r2SCAN+rVV10 predicts that a Pca2_1 Hf0.5Zr0.5O2 (100) slab in vacuum (6 cation layers) (3 H2O adsorbed for every 26 Å² of each face, alternately stacked Hf and Zr planes, polar direction parallel to c) (remark: this method missed its lab check; the bare film is only metastable) has an integral adsorption energy per H2O, starting from the uncovered film (negative for exothermic uptake) of -1.277 eV. LDA on r2SCAN+rVV10 geometries predicts that a free-standing (101) film of 4 cation layers cut from polar orthorhombic (Pca21) HfO2 (polar axis c, with 1 × (F⁻ added on the positive face and O replaced by F on the negative face) per 36 Å² cell) (remark: not checked against measurements; the bare film is only metastable) has a ΔE_rxn per surface charge pair for bare slab + HF → modified slab + H2O of -3.506 eV. PBEsol on r2SCAN+rVV10 geometries predicts that a Pca2_1 ZrO2 (100) slab in vacuum (6 cation layers) (c-axis polarization, substitution of 2 F for one O on both sides of the slab (1 per side, cell area 26 Å²)) (remark: not checked against measurements; the bare film is only metastable) has an E(products) − E(reactants) per O replaced by 2 F when the clean slab reacts with HF and liberates H2O of -2.416 eV.